DFT results

| Compound | Symmetry | Case | Theory | Remark | Result |
|---|---|---|---|---|---|
| MgCr2O4 | I4_1/amd, #141 | zinc replacing magnesium, 1 of 4 replaced | PBEsol | - | total magnetization of the cell 0.000 μ_B; highest spin moment of any atom 2.308 μ_B |
| V2WTi | Fm-3m | (110) surface, 4.3 Å film | PBEsol | - | electronic density of states near the Fermi level (within about 0.2 eV) 1.666 states/eV per atom |
| (110) Cd3SeS2 surface | Cmc2_1, #36 | film thickness 6.3 Å | LDA | - | ionization potential 6.15 eV |
| (11-20) InAl2AsSb2 surface | P3m1, #156 | film thickness 6.6 Å | r2SCAN | doubtful: it includes the strain energy of another functional's geometry | surface energy σ 0.57 J/m^2 |